First-principles data

Formula & Space group & Functional & Result \\
\hline
Cs2PtSe4 & C2/m & r2SCAN+rVV10 & mean atomic volume 32.5 A^3/atom \\
KBF4 & P4/n & DD-r2SCANH & DD-r2SCANH minimum direct gap minus fundamental gap 0.18 eV \\